DFT results

Formula; Space group; Functional; Result
YPd3; I4/mmm; r²SCAN; "unscreened plasma energy of free electrons 3.65 eV; lowest plasmon 9.62 eV; sunlight absorbed by an opaque piece 49 %; daylight through a 10 nm film 20 %; width of hyperbolic range 0.00 eV; mean interband ε2 from 800 to 2500 nm 18"
V2Rh3Ir3; Amm2; r²SCAN; "unscreened plasma energy of free electrons 4.85 eV; least unscreened plasma energy over polarisations 4.71 eV; sunlight absorbed by an opaque piece 33 %; daylight through a 10 nm film 6 %; width of hyperbolic range 0.00 eV; mean interband ε2 from 800 to 2500 nm 47"
HfRhSn; F-43m; r²SCAN; "unscreened plasma energy of free electrons 3.86 eV; lowest plasmon 1.18 eV; width of clear window above plasmon 0.00 eV; sunlight absorbed by an opaque piece 56 %; daylight through a 10 nm film 29 %; mean interband ε2 from 800 to 2500 nm 6.3"
NdPdSn; Pnma; r²SCAN; "unscreened plasma energy of free electrons 3.31 eV; least unscreened plasma energy over polarisations 2.96 eV; lowest plasmon 13.17 eV; sunlight absorbed by an opaque piece 50 %; daylight through a 10 nm film 36 %; width of hyperbolic range 0.00 eV"